First-principles data

When the band of the bend of GeH bonded to B, Ge and two Si (2 modes per cell) at the reacting site after the step BH3(g) → BH2* + H* (at the two atoms of one dimer (bare Ge and bare Ge)) on clean Si(001)-(2×1) surface (A_cell = 2.4 nm²) is calculated with r2SCAN+rVV10 (remark: the product may have lower forms), the harmonic wavenumber of the band's lowest mode is 520 cm-1 and the harmonic wavenumber of the band's highest mode is 552 cm-1.